First-principles data

DFT-r2SCAN gives a Mg atom occupying an In lattice site (Mg_In) (site 1 of 8) in ordered InP0.5As0.5 (space group Cm) (1 in 16) a substitution energy E_sub of 0.22 eV.